Computed values

AlOs (space group Pm-3m), freestanding 0.78 nm thick membrane with (111) surface orientation, made, 9-atomic-layer slab, Al termination on both surfaces, 300 K, current ∥ [10-1] | RPBE on rescaled r2SCAN geometries (remark: not checked against measurements) | ballistic conductance per unit width for a Fermi level shift of -0.2 eV 8.53 G₀/nm | ballistic conductance per unit width for a Fermi level shift of -0.1 eV 6.79 G₀/nm | ballistic conductance per unit width for a Fermi level shift of +0.1 eV 7.74 G₀/nm | ballistic conductance per unit width for a Fermi level shift of +0.2 eV 7.25 G₀/nm
CoSi (space group P213), free-standing 1.75 nm thick (100) film, 32 atomic layers, both faces Co/Si-terminated and cut 0.87 Å above the next Co/Si layer, with 5.2 F atoms/nm² adsorbed in an ordered layer on the top face, 300 K, current along the less conductive in-plane <100> axis | PBEsol + non-self-consistent spin-orbit coupling on rescaled r2SCAN geometries (remark: not checked against measurements; functionals differ widely on its moments) | ballistic conductance per unit width 4.15 G₀/nm | specific ballistic conductance G<sub>b</sub>/A 0.183 ×10¹⁵ S/m² | ballistic G/A as a fraction of the bulk value 2.47 | σ/σ<sub>bulk</sub> (same constant τ) 1.74 | ballistic conductance normalised by that of the bare film for the same transport direction 0.946
OsSi (space group Pm-3m), free-standing 0.76 nm thick (111) film, 9 atomic layers, both faces Si-terminated, 300 K, current along [1-21] | PBEsol on rescaled r2SCAN geometries (remark: not checked against measurements) | ballistic conductance per unit width 6.67 G₀/nm | specific ballistic conductance G<sub>b</sub>/A 0.677 ×10¹⁵ S/m² | ballistic G/A as a fraction of the bulk value 1.42 | σ/σ<sub>bulk</sub> (same constant τ) 0.738
Os2Al3 (space group I4/mmm), free-standing 0.44 nm thick (110) film, 2 atomic layers, 300 K, current along [1-1-1] | PBEsol on rescaled r2SCAN geometries (remark: not checked against measurements) | ballistic conductance per unit width for a Fermi level shift of -0.2 eV 3.05 G₀/nm | ballistic conductance per unit width for a Fermi level shift of -0.1 eV 2.98 G₀/nm | ballistic conductance per unit width for a Fermi level shift of +0.1 eV 1.97 G₀/nm | ballistic conductance per unit width for a Fermi level shift of +0.2 eV 1.63 G₀/nm